BaO2Tl2 (R-3m) by DFT-r2SCAN → E_form -1.51 eV/atom
Li2NiO8W2 (P-1) by r2SCAN+U → E_form -2.18 eV/atom
PPbRbS4 (P212121) by DFT-r2SCAN → E_form -0.83 eV/atom
ScRuZn2 (Fm-3m) by DFT-r2SCAN → E_form -0.27 eV/atom
SnSr2 (Pnma) by r2SCAN+rVV10 → E_form -0.77 eV/atom
Au2Sb3 (R-3m) by r2SCAN+rVV10 → E_form -0.01 eV/atom
CuGdZn2 (Cmcm) by r2SCAN+rVV10 → E_form -0.32 eV/atom
IrO3Sr2 (Immm) by DFT-r2SCAN → E_form -2.20 eV/atom